First-principles data

compound, symmetry, case, theory, remark, result
rutile TiO2, P42/mnm, "Cu on Ti's site, charge -1, spin 1, about D2h symmetry, nucleus: Ti with 6 O at 1.92 to 2.04 Å, 3.52 Å from the atom with the most spin, mean of 4 alike", HSE06, hardly checked against measurements for such a metal, principal ⁴⁷Ti hyperfine value (smallest in size) -0.41 MHz; principal ⁴⁷Ti hyperfine value (middle in size) -0.59 MHz; principal ⁴⁷Ti hyperfine value (largest in size) -1.13 MHz; core-polarization part of the isotropic ⁴⁷Ti hyperfine coupling 0.01 MHz
"aqueous conversion of [Ni(C6H8N3O2)(H2O)3]⁺ (octahedral, triplet, ligand bound by 1 amine N, 1 carboxyl O and 1 ring N, protonated at ring N) to [Ni(C6H8N3O2)(H2O)4]⁺ (octahedral, triplet, ligand bound by 1 amine N and 1 ring N, protonated at ring N)", -, "balanced by liquid water; ligand, in any protonation state: L-histidinate", PBE0-D3(BJ)/SMD//B3LYP-D4 with no outer waters, not checked against measurements, standard Gibbs energy change at 25 °C 18.9 kJ/mol
"Hf0.5Zr0.5O2:Ti (Pca2₁, Ti on 6.25% of cation sites)", -, "(111) film at +2% biaxial strain, one quasi-random Hf15Zr15Ti2O64 cell, uniform polarization reversal through the tetragonal structure", r2SCAN+rVV10, not checked against measurements, "switching barrier 44.4 meV per formula unit; energy of the reversed state relative to the start, with the dopants left in place 5.4 meV per formula unit; spontaneous polarization (half the charge switched along c) 46.0 μC/cm²; spontaneous polarization (normal to the film) 26.2 μC/cm²"
"monoclinic Hf0.5Zr0.5O2, space group P21/c, doped with yttrium (6.25% of cation sites) and containing 1.56% compensating oxygen vacancies", -, "clamped to the polar phase's (001) plane at +1% biaxial strain, in its own lowest orientation, one quasi-random Hf15Zr15Y2O63 cell", PBEsol, not checked against measurements, energy relative to the polar Pca21 film -43.3 meV per formula unit